| Compound | Symmetry | System | Theory | Remark | Thermopower at 900 K for a doping level of 1e+18 cm⁻³ [uV/K] | Thermopower at 900 K for a doping level of 1e+19 cm⁻³ [uV/K] | Thermopower at 900 K for a doping level of 1e+20 cm⁻³ [uV/K] | Thermopower at 900 K for a doping level of 1e+21 cm⁻³ [uV/K] |
|---|---|---|---|---|---|---|---|---|
| K3O10S2V | P21, No. 4 | n-type conduction | r²SCAN with spin–orbit coupling | The electrons are so heavy that they may hop rather than move in bands, which the calculation assumes | -882 | -684 | -485 | -286 |